| compound | system | functional | result |
|---|---|---|---|
| gaseous ReCp(CO)2(SMe2) | - | PBE0-D3(BJ) | shortest centre–ligand Re–C bond length 1.890 Å; longest Re–C coordination distance at the Re center 2.309 Å; central-atom-to-ligand Re-S distance 2.356 Å; IAO atomic charge at the Re center 0.45 e; net Bader charge on the Re center 1.10 e |
| gaseous ReCp(CO)2(PMe3) | - | PBE0-D3(BJ) | shortest centre–ligand Re–C bond length 1.888 Å; longest Re–C coordination distance at the Re center 2.310 Å; central-atom-to-ligand Re-P distance 2.314 Å; IAO atomic charge at the Re center 0.40 e; net Bader charge on the Re center 1.01 e |
| gaseous Re(CO)5 | - | PBE0-D3(BJ) | shortest centre–ligand Re–C bond length 1.908 Å; longest Re–C coordination distance at the Re center 1.990 Å; IAO atomic charge at the Re center 0.42 e; net Bader charge on the Re center 1.19 e |
| gaseous ReCp(CO)2(NCMe) | NCMe: acetonitrile | PBE0-D3(BJ) | shortest centre–ligand Re–C bond length 1.891 Å; longest Re–C coordination distance at the Re center 2.313 Å; central-atom-to-ligand Re-N distance 2.013 Å; IAO atomic charge at the Re center 0.61 e; net Bader charge on the Re center 1.26 e |
| gaseous ReEt(CO)5 | - | PBE0-D3(BJ) | shortest centre–ligand Re–C bond length 1.962 Å; longest Re–C coordination distance at the Re center 2.292 Å; IAO atomic charge at the Re center 0.48 e; net Bader charge on the Re center 1.33 e |